Crystal & Symmetry & Case & Functional & Result \\
\hline
Mn2RhTe6 & P-31m & - & r²SCAN+rVV10 & ρ$_{calc}$ 7.03 g/cc; energy above the convex hull of competing phases 26 meV atom⁻¹; cohesion energy 3.49 eV/atom; DOS at the Fermi level 0.25 per eV per atom \\
Ge4 S3 Se1 & #2 & - & r2SCAN meta-GGA & ρ$_{calc}$ 4.24 g/cc; energy above the convex hull of competing phases 46 meV atom⁻¹; cohesion energy 3.60 eV/atom \\
Br1 Ca1 S2 Sb1 & #12 & - & r²SCAN+rVV10 & ρ$_{calc}$ 3.82 g/cc; energy above the convex hull of competing phases 8 meV atom⁻¹; cohesion energy 3.87 eV/atom \\
Al3 La1 Mg1 O7 & #35 & - & r2SCAN meta-GGA & ρ$_{calc}$ 3.96 g/cc; energy above the convex hull of competing phases 149 meV atom⁻¹; cohesion energy 6.28 eV/atom \\
BaPb3O4 & P-3m1 & - & r²SCAN+rVV10 & ρ$_{calc}$ 7.10 g/cc; energy above the convex hull of competing phases 132 meV atom⁻¹; cohesion energy 4.45 eV/atom \\
Ga6 Y1 & #125 & - & r2SCAN meta-GGA & ρ$_{calc}$ 6.38 g/cc; energy above the convex hull of competing phases -8 meV atom⁻¹; cohesion energy 3.37 eV/atom; DOS at the Fermi level 0.14 per eV per atom \\
Ge1 O8 Sn3 & #71 & - & r2SCAN meta-GGA & ρ$_{calc}$ 6.77 g/cc; energy above the convex hull of competing phases 35 meV atom⁻¹; cohesion energy 4.85 eV/atom \\
C32 Hf16 N1 Ti16 & #8 & NSP calculation & r2SCAN meta-GGA & ρ$_{calc}$ 9.12 g/cc; cohesion energy 7.48 eV/atom; DOS at the Fermi level 0.125 per eV per atom \\
Ca2 Cu6 Ge6 Tm1 & #69 & - & r2SCAN meta-GGA & ρ$_{calc}$ 6.99 g/cc; energy above the convex hull of competing phases -1 meV atom⁻¹; DOS at the Fermi level 0.26 per eV per atom \\
Co8 Fe1 & #139 & - & r²SCAN+rVV10 & ρ$_{calc}$ 8.86 g/cc; energy above the convex hull of competing phases 1 meV atom⁻¹; cohesion energy 5.03 eV/atom; DOS at the Fermi level 0.82 per eV per atom \\
Y8Sc23TcO48 & P2 & - & PBE0 & ρ$_{calc}$ 4.32 g/cc; energy above the convex hull of competing phases 51 meV atom⁻¹ \\
Al1 Mn5 & #10 & - & r2SCAN meta-GGA & ρ$_{calc}$ 5.86 g/cc; energy above the convex hull of competing phases 29 meV atom⁻¹; cohesion energy 3.38 eV/atom; DOS at the Fermi level 0.48 per eV per atom \\
NaPO2NH & R-3 & - & r2SCAN meta-GGA & ρ$_{calc}$ 2.49 g/cc; energy above the convex hull of competing phases 1 meV atom⁻¹; cohesion energy 4.51 eV/atom \\
Co3 Fe2 Mn1 & #123 & - & OFR2 & ρ$_{calc}$ 8.43 g/cc; DOS at the Fermi level 0.23 per eV per atom \\
N1 Y2 & #166 & NSP calculation & rev-vdW-DF2 & ρ$_{calc}$ 5.15 g/cc; DOS at the Fermi level 0.706 per eV per atom \\
Cd1 Li1 Na1 O2 & #12 & - & r2SCAN meta-GGA & ρ$_{calc}$ 5.00 g/cc; energy above the convex hull of competing phases 37 meV atom⁻¹; cohesion energy 3.37 eV/atom \\
Hf6 Zn7 & #166 & - & r2SCAN meta-GGA & ρ$_{calc}$ 11.30 g/cc; energy above the convex hull of competing phases -1 meV atom⁻¹; cohesion energy 3.98 eV/atom; DOS at the Fermi level 0.49 per eV per atom \\
As1 B16 Pt15 & #8 & - & r2SCAN meta-GGA & ρ$_{calc}$ 13.87 g/cc; energy above the convex hull of competing phases 120 meV atom⁻¹; cohesion energy 5.97 eV/atom; DOS at the Fermi level 0.18 per eV per atom \\
YPt2Sn & P63/mmc & - & r2SCAN meta-GGA & ρ$_{calc}$ 12.30 g/cc; energy above the convex hull of competing phases -32 meV atom⁻¹; cohesion energy 5.75 eV/atom; DOS at the Fermi level 0.44 per eV per atom \\
Ag1 F6 U1 & #132 & - & r²SCAN+rVV10 & ρ$_{calc}$ 6.17 g/cc; energy above the convex hull of competing phases -46 meV atom⁻¹; cohesion energy 4.98 eV/atom \\
Mg1 Sc1 Se2 & #123 & NSP calculation & r2SCAN meta-GGA & ρ$_{calc}$ 4.59 g/cc; cohesion energy 4.26 eV/atom; DOS at the Fermi level 0.424 per eV per atom \\
Co2 Pd1 Se12 Ta4 & #12 & - & r²SCAN+rVV10 & ρ$_{calc}$ 7.75 g/cc; cohesion energy 4.99 eV/atom; DOS at the Fermi level 0.05 per eV per atom \\
F6 Ga1 Mn1 Rb1 & #62 & - & r2SCAN meta-GGA & ρ$_{calc}$ 4.09 g/cc; energy above the convex hull of competing phases -18 meV atom⁻¹; cohesion energy 4.34 eV/atom \\
K1 Li1 Mg1 Te2 & #156 & - & r2SCAN meta-GGA & ρ$_{calc}$ 3.42 g/cc; energy above the convex hull of competing phases -17 meV atom⁻¹; cohesion energy 2.95 eV/atom \\